DFT results

r²SCAN+rVV10 predicts that the (010) surface of Sr2ScGaTe5 (Cmc21) (ending in ScTe over Te) has an energy of filled surface states above the top of the valence band of 0.28 eV and a direction-averaged surface stress (tensile positive) of 0.6 N/m. r2SCAN meta-GGA gives the (100) surface of Li2CuO2 (C2/m) (ending in Li over O) an energy of filled surface states above the top of the valence band of 0.36 eV and a direction-averaged surface stress (tensile positive) of 1.2 N/m. r2SCAN meta-GGA gives the (100) surface of SrY2O4 (Cmcm) (ending in SrY2O4 over SrY2O4) an energy of filled surface states above the top of the valence band of 0.23 eV, an empty surface state depth below E_C of 0.18 eV and a direction-averaged surface stress (tensile positive) of -0.1 N/m. r2SCAN meta-GGA predicts that antipolar orthorhombic zirconia (0 0 1) (outermost layer O, subsurface O and Zr) has an energy of filled surface states above the top of the valence band of 0.50 eV and a direction-averaged surface stress (tensile positive) of 0.1 N/m. r2SCAN meta-GGA gives the (010) surface of SrAgVO4 (P21/m) (ending in O over SrAgVO2) an energy of filled surface states above the top of the valence band of 0.13 eV and a direction-averaged surface stress (tensile positive) of 0.7 N/m. r2SCAN meta-GGA predicts that the (110) surface of Mg3WN4 (Pmn21) (ending in Mg over N and Mg) has an energy of filled surface states above the top of the valence band of 0.15 eV, an empty surface state depth below E_C of 0.71 eV and a direction-averaged surface stress (tensile positive) of -0.5 N/m. r2SCAN meta-GGA predicts that the (10-11) face of strontium arsenate (Sr3(AsO4)2) (R-3m) (outermost layer a half-occupied layer of Sr, subsurface Sr and O) has an energy of filled surface states above the top of the valence band of 0.28 eV and a direction-averaged surface stress (tensile positive) of 0.3 N/m. r2SCAN meta-GGA gives the (0 1 0) face of barium cuprate (BaCuO2) (Cmcm) (outermost layer Ba, subsurface 2 O) an energy of filled surface states above the top of the valence band of 0.17 eV and a direction-averaged surface stress (tensile positive) of 0.9 N/m. r2SCAN meta-GGA predicts that β-lutetium pyrosilicate (1 1 1) (outermost layer O, subsurface LuO) has an energy of filled surface states above the top of the valence band of 0.31 eV, an empty surface state depth below E_C of 0.34 eV and a direction-averaged surface stress (tensile positive) of -0.1 N/m. r2SCAN meta-GGA gives the (01-18) surface of Pb2O3 (R-3) (ending in half a plane of O over Pb, half a plane of O and Pb) an energy of filled surface states above the top of the valence band of 0.19 eV and a direction-averaged surface stress (tensile positive) of -0.3 N/m. r2SCAN meta-GGA predicts that the (001) surface of orthorhombic CaHfO3 (Pnma) (ending in 2 O over O) has an energy of filled surface states above the top of the valence band of 0.24 eV, an empty surface state depth below E_C of 0.29 eV and a direction-averaged surface stress (tensile positive) of 2.8 N/m. r2SCAN meta-GGA gives the (1 0 0) face of barium molybdate (BaMoO4) (I41/amd) (outermost layer O, subsurface BaMoO2) an energy of filled surface states above the top of the valence band of 0.27 eV and a direction-averaged surface stress (tensile positive) of 0.4 N/m.